We ran DFT-r2SCAN on the C_i–P_Ru defect pair in elemental ruthenium (Ru) (P6_3/mmc, no. 194) (96 atoms in the defect-free supercell) (remark: not checked against measurements; the interaction reaches far, so further shells and periodic images may matter; only an order of magnitude, with no vibrational entropy) and found that its log10 of the equilibrium pairing constant (the pairs' concentration over the product of the lone atoms', all per host atom, in dilute solution at 100 °C) is 6.1 and its log10 of the equilibrium pairing constant (the pairs' concentration over the product of the lone atoms', all per host atom, in dilute solution at 400 °C) is 3.7.
When an adsorbed Ti atom on an isolated MoS2 monolayer (2H polytype) with both in-plane lattice constants expanded by 2% is calculated with r2SCAN+rVV10 (remark: such values missed their lab check), the transition level above valence band (+2/+1) is -0.07 eV, the transition level below conduction band (+2/+1) is 1.36 eV, the transition level relative to the vacuum level (+2/+1) is -6.08 eV, the transition level above valence band (+1/0) is 0.35 eV, the transition level below conduction band (+1/0) is 0.94 eV and the transition level relative to the vacuum level (+1/0) is -5.67 eV.
When a Zr-site vacancy in zirconium(IV) silicate (ZrSiO4) (I4_1/amd, no. 141) (charge -1, spin 1/2, about C1 symmetry, nucleus: Zr with 8 O at 2.11 to 2.29 Å, 4.22 Å from the atom with the most spin) is calculated with DD-PBE0 on HSE06 geometries (remark: this charge is never the stable one; the state is in doubt), the quadrupole coupling eQVzz/h of ⁹¹Zr is -21.3 MHz and the net spin on the atom (in its Voronoi cell) is 0.000 electrons.
We ran r2SCAN+rVV10//rev-vdW-DF2 on HF adsorbed on F-precovered (19.6 nm⁻²) Si-terminated TaSi2(10-12) (A = 1.53 nm²) (remark: the same calculation in rev-vdW-DF2 missed its lab check on clean surfaces; the surface itself rearranges; the layer rearranges into a lower form than its reference; the layer has a lower arrangement that the search missed; may include a further rebuilding of the surface; it binds differently on the clean surface) and found that its change in adsorption energy from the clean surface (positive if weaker) is -0.54 eV.
When an ordered monolayer of the alcohol C12H26O (R-OH → RO* + ½ H2, R = dodecyl) on adsorbate-free Ag(111) surface is calculated with r2SCAN+rVV10 on rev-vdW-DF2 geometries (remark: this kind of calculation missed its lab check), the packing density with the lowest energy per molecule (out of 3.97, 4.63 and 5.56) is 4.63 molecules/nm².
We ran r2SCAN+rVV10 on the band of the umbrella of CH3 bonded to Si (3 modes per cell) at the reacting site after the step N-H* + SiMe3(NMe2) → N-SiMe3* + HNMe2 on amorphous Si3N4 with surface NH2 (4.3 nm⁻²) and NH (4.3 nm⁻²) (simulation cell of 1.2 nm²) (remark: not checked against measurements; one small patch, and a learned potential made the glass; the product may have lower forms) and found that its infrared intensity (per cell, field normal to the surface) is 16 km/mol.
When CHOH on Rh(211) with 1.7 preadsorbed MeCp ligands per nm² (A = 1.78 nm²) is calculated with rev-vdW-DF2 (remark: the layer has a lower arrangement that the search missed), the shortest bond from adsorbate C to surface Rh is 2.04 Å, the C-H bond length within the adsorbate is 1.11 Å, the C-O bond length within the adsorbate is 1.36 Å and the O-H bond length within the adsorbate is 1.00 Å.
We ran DFT-HSE06 on H interstitial adjacent to the Ga-terminated GaAs(001)/HfO2 interface (2.5 Å into the GaAs from interface 2, the lower cation-terminated (001) face of GaAs against HfO2, bonded to 1 As at charge +1, bonded to 1 Ga at charge -1) (remark: one site in one model; a metastable level; this method missed its lab check; includes rebonding) and found that its vertical level above valence band of GaAs (charge 0 to +1) is 0.44 eV, its relaxation energy after the vertical transition (charge 0 to +1) is 0.77 eV and its mass-weighted displacement ΔQ between the charge states (+1/0) is 15.9 amu^½ Å.
We ran r2SCAN+rVV10 on single-layer SnSe with the SnS-type structure (at -2% biaxial strain, in a form that is relaxed from a start with the two planes slid opposite ways, and the metals close together between the chalcogens, on the polar form's lattice) (remark: not checked against measurements) and found that its energy relative to the polar form is 234.88 meV per 4-atom cell.
When an O atom (bonded to 1 In and 2 Ga; 3.44 Å from the defect) at an O vacancy (charge +2; the missing O was bonded to 1 In and 1 Ga; nearest metals In at 2.3 Å, Zn at 2.9 Å, Ga at 3.1 Å, In at 3.2 Å and In at 3.3 Å) in amorphous InGaZnO4 cooled from the melt at 3 K/ps is calculated with LAK on r2SCAN geometries (remark: such values missed their lab check; a learned potential made the glass; includes a lasting rearrangement of the glass), the quadrupole coupling C_Q of ¹⁷O is -3.48 MHz.
When amorphous Ni55W45 with one Ni atom replaced by Pt (site-averaged) is calculated with RPBE on r2SCAN geometries (remark: the same calculation in r2SCAN missed its lab check; a learned potential made the glass; only 1 site gave a value; sites were chosen for an easy hop of the host's atom), the activation energy of the vacancy hop relative to Ni's own (barrier difference less binding) is 0.17 eV.
When the SiHI2 adsorbate on a tetragonal MoSi2(112) slab with Si termination and a pre-existing F adlayer of 14.5 atoms nm⁻² (A = 1.24 nm²) is calculated with rev-vdW-DF2 (remark: the surface itself rearranges; the layer rearranges into a higher form than its reference, and a lower one may exist; an adsorbed state may be short-lived; the layer has a lower arrangement that the search missed; may include a further rebuilding of the surface), the net Bader charge on the adsorbate is 0.23 e, the work function change on adsorption is -0.76 eV and the highest harmonic wavenumber of the adsorbate is 2217 cm-1.